First-principles data

crystal; space group; system; method; result
Ti2WNi; P4/mmm; -; LDA; "density of electronic states g(E) within roughly 0.2 eV on either side of the Fermi level 0.955 states/eV per atom; ⟨vF⟩ 3.083 10⁵ m/s"
Fe2PdNi; I4/mmm; -; HSE06; magnetic moment 1.83 μB per atom
CaAu6Zn6; P6/mmm; neutral zinc antisite on the gold site (15-fold site), 39-atom supercell; HISS; density of electronic states g(E) within roughly 0.4 eV on either side of the Fermi level 0.272 states/eV per atom
BaSr2MgSi2O8; P-3m1; -; HSE06; "cell length a 5.502 Å; cell length c 7.009 Å"